Simulation summary

Task: estimate the ωB97X-D3(BJ) result for the transition state of the gas-phase protolysis TiCpCl3 + HCl → TiCl4 + CpH (singlet path).
Answer: Ti-C distance (breaking bond) 2.42 Å, Ti-C Mayer bond order (breaking bond) 0.99, H-Cl distance (breaking bond) 1.50 Å, H-Cl Mayer bond order (breaking bond) 0.53, Ti-Cl distance (forming bond) 2.49 Å and Ti-Cl Mayer bond order (forming bond) 0.62